Computed values

crystal & symmetry & method & result \\
\hline
Ra(OH)$_2$·H$_2$O & Pmc2$_1$ & r2SCAN+rVV10 & density-of-states mass m$_d$* for holes 1.9 mₑ; N$_v$ at 300 K 6.8e+19 cm⁻³; valence-band separation E$_{v1}$ − E$_{v2}$ 0.24 eV \\
orthorhombic CuGeO$_3$ & - & DFT-r2SCAN & density-of-states mass m$_d$* for holes 6.6 mₑ; N$_v$ at 300 K 4.3e+20 cm⁻³; VB1–VB2 splitting in the spin channel of the VBM 0.00 eV \\